Simulation summary

HSE06 hybrid DFT predicts that TaRu$_{2}$Al$_{2}$Ge (I4/mmm) has a calculated bandgap energy of 0.00 eV. HSE06 hybrid DFT gives Cd$_{2}$HgTe$_{3}$ (P3m1) a calculated bandgap energy of 0.48 eV. r2SCAN meta-GGA gives SrCu$_{4}$Sn$_{2}$ (I4/mcm) (+2.4% biaxial strain in the (001) plane) a calculated bandgap energy of 0.00 eV. DFT (PBEsol) predicts that ordered Sn$_{0.5}$Ge$_{0.5}$O$_{2}$ (I-4) has a calculated bandgap energy of 2.80 eV. DFT (PBEsol) predicts that AuTl (Pnma) has a calculated bandgap energy of 0.00 eV. Measurements on AuTl (phase not stated) find a band gap of 0 eV (a metal, no gap). DFT (PBEsol) predicts that Hf$_{3}$Zr$_{3}$PtPd (R3) has a calculated bandgap energy of 0.00 eV. DD-r2SCANH predicts that CsCrTe$_{2}$ (R3m) has a calculated bandgap energy of 1.08 eV. HSE06 hybrid DFT predicts that rock-salt ScBi (Fm-3m) has a calculated bandgap energy of 0.00 eV. r2SCAN+rVV10 predicts that CoSbS$_{3}$ (C2/m) has a calculated bandgap energy of 0.00 eV. DFT-LDA gives SrOsF$_{6}$ (R-3m) a calculated bandgap energy of 0.00 eV. HSE06 hybrid DFT predicts that Ge$_{2}$Ga$_{2}$S$_{5}$ (P-3m1) (-2.4% biaxial strain in the (0001) plane) has a calculated bandgap energy of 0.00 eV. HISS predicts that Nb2Mo5 (C2/m) (+3% biaxial strain in the (001) plane, other dimensions held) has a calculated bandgap energy of 0.00 eV. r2SCAN+D3(BJ) predicts that CBr$_{3}$F (Pnma) (at 3 GPa) has a calculated bandgap energy of 3.54 eV. HSE06 hybrid DFT predicts that KNaLiAg3P2 (R3m) has a calculated bandgap energy of 1.06 eV. PBEsol+DMFT predicts that Pt$_{4}$Ni$_{5}$ (I4/mmm) has a calculated bandgap energy of 0.00 eV. DFT-LDA gives Li$_{2}$CaAg$_{2}$As$_{2}$ (R-3m) (+1.5% uniaxial strain along [0001]) a calculated bandgap energy of 0.00 eV. HSE06 hybrid DFT gives Co$_{3}$AuIn$_{5}$Sn$_{3}$ (Cm) a calculated bandgap energy of 0.00 eV. GW (G0W0 from PBE) gives NaCl3 (R-3m) a calculated bandgap energy of 5.07 eV. DFT-LDA predicts that C$_{5}$H$_{6}$N$_{2}$O$_{5}$ (P-1) has a calculated bandgap energy of 2.51 eV. HSE06+D3(BJ) predicts that Bi$_{3}$TeS$_{2}$ (P-3m1) has a calculated bandgap energy of 0.00 eV. HSE06 hybrid DFT predicts that FeMnPtPd$_{2}$Ni$_{3}$ (Pm) (at 4.5 GPa) (remark: doubtful: the cell isn't fully relaxed) has a calculated bandgap energy of 0.00 eV. HSE12s predicts that Sr3Tl (P4/mmm) has a calculated bandgap energy of 0.00 eV. DFT (PBEsol) predicts that Co$_{6}$PtPd (P4/mmm) (+3.6% uniaxial strain along [110], other dimensions held) has a calculated bandgap energy of 0.00 eV. HISS gives W4AuGeC2 (P-6m2) (on the lattice of Cr4AuGeC2) a calculated bandgap energy of 0.00 eV.